Calculated properties

Compound & System & Functional & Remark & Free energy of reaction (each gas at 1 bar, with the by-product removed to the gas, 25 °C) [eV] & Free energy of reaction (each gas at 1 bar, with the by-product removed to the gas, 400 °C) [eV] & Free energy of reaction (each gas at 1 bar, with the by-product removed to the gas, 900 °C) [eV] \\
\hline
a-SiCN:H with 39 at.% H (modeled as Si36N22C28H54) & reaction Si-H + H2 → Si-H + H2 of one molecule with one Si-H bond, local environment of one 1.48 Å bond selected for an energetically low transition state: target Si linked to 1 H and 3 C, outgoing H to 1 Si & r2SCAN+rVV10 & this method missed its lab check on reaction energies; the glass is a bond-switching model; an exchange, so it measures only a rearrangement of the glass & 0.00 & 0.00 & 0.00 \\
porous OSG (SiCOH) with CH3/Si = 2/3 (Si27C18O45H54 cell) & reaction Si-CH3 + HF → Si-F + CH4 of one molecule with one Si-CH3 bond, at one 1.84 Å bond picked for a low transition state, with the attacked Si bonded to O at 1.62, O at 1.62, O at 1.63 and C at 1.84 Å, and the leaving C to H at 1.09, H at 1.09, H at 1.10 and Si at 1.84 Å at angles of 110°, 111° and 111° to the bond & r2SCAN+rVV10 & this method missed its lab check on reaction energies; the glass is a bond-switching model & -1.57 & -1.53 & -1.43 \\